First-principles data

[PBE] trigonal Ta₂NbCrN₄ [P3m1], +2.4% biaxial strain in the (0001) plane (remark: doubtful): density of states within about 0.2 eV of the Fermi level = 0.501 states/eV per atom, energy relative to the unstrained cell = 13.61 meV/atom, mean in-plane stress, positive in tension = 6.827 GPa
[SCAN] orthorhombic Ru₃Pt [Imm2], +2.25% biaxial strain in the (001) plane: density of states within about 0.2 eV of the Fermi level = 1.110 states/eV per atom, mean Fermi velocity = 3.892 10⁵ m/s
[rVV10] monoclinic Si₂CGe [Cm], -0.5% biaxial strain in the (001) plane: density of states within about 0.2 eV of the Fermi level = 0.382 states/eV per atom, mean in-plane stress, positive in tension = -0.361 GPa
[PBEsol] orthorhombic Nb₃Al₅ [Pmmm]: density of states within about 0.2 eV of the Fermi level = 0.552 states/eV per atom, shear modulus (Hill average) = 73.89 GPa, Young's modulus (Hill average) = 188.8 GPa, Poisson's ratio (Hill average) = 0.277, longitudinal speed of sound in a polycrystal = 6.693 km/s, transverse speed of sound in a polycrystal = 3.715 km/s
[revPBE] AlB2-type VB2 [P6/mmm]: density of states within about 0.2 eV of the Fermi level = 0.426 states/eV per atom, mean Fermi velocity = 4.705 10⁵ m/s
[rSCAN] LiPtF6 [R-3]: density of states within about 0.2 eV of the Fermi level = 0.937 states/eV per atom
[PBE] trigonal Nb₄WCN₄ [P3m1]: density of states within about 0.2 eV of the Fermi level = 0.216 states/eV per atom
[SCAN] hexagonal PdNi [P-6m2], +1.5% biaxial strain in the (10-10) plane, other dimensions held: density of states within about 0.2 eV of the Fermi level = 2.016 states/eV per atom, mean Fermi velocity = 2.004 10⁵ m/s, spin polarisation near the Fermi level = -86.41 %, largest spin moment on one atom = 0.963 μB
[PBEsol] trigonal Si₂GeSn [P3m1], +1.2% biaxial strain in the (10-10) plane: density of states within about 0.2 eV of the Fermi level = 0.041 states/eV per atom
[r2SCAN] tetragonal SrZrPd₄Si₄ [P4mm]: density of states within about 0.2 eV of the Fermi level = 0.502 states/eV per atom
[optB86b-vdW] hexagonal IrBC [P6₃mc]: density of states within about 0.2 eV of the Fermi level = 0.436 states/eV per atom
[PBEsol] trigonal InAlNAs [P3m1], on the lattice of InGaNAs: density of states within about 0.2 eV of the Fermi level = 0.109 states/eV per atom
[r2SCAN+D3(BJ)] orthorhombic NbTaO₄ [Cmmm]: density of states within about 0.2 eV of the Fermi level = 0.475 states/eV per atom
[LDA] PtPdSe4 [P2/m]: density of states within about 0.2 eV of the Fermi level = 0.368 states/eV per atom
[LDA] LiRuIn2 [Fm-3m]: density of states within about 0.2 eV of the Fermi level = 0.472 states/eV per atom, mean Fermi velocity = 6.678 10⁵ m/s
[rev-vdW-DF2] tetragonal Cu₂CdPbO₄ [P4mm]: density of states within about 0.2 eV of the Fermi level = 0.285 states/eV per atom